hydroxylated β-Ga2O3(010) surface with 5.8 terminal and 5.8 bridging OH groups per nm², surface O atom (bonded to 2 Ga, and to Ga of the adsorbate; 1.8 Å below the adsorbate-free surface's top heavy atom) beside the adsorbed product of the step O-GaMe2* + N2O → O-GaMe(OMe)* + N2 (earlier: GaMe3 binds at O-H and loses Me as CH4), surface coverage 0.73 nm⁻²
functional: r2SCAN+rVV10
remark: the product may have lower forms
minimum bond distance r_min(O–Ga): 1.86 Å
largest bonded O–Ga distance: 1.92 Å
bond length between surface O and adsorbate Ga: 1.84 Å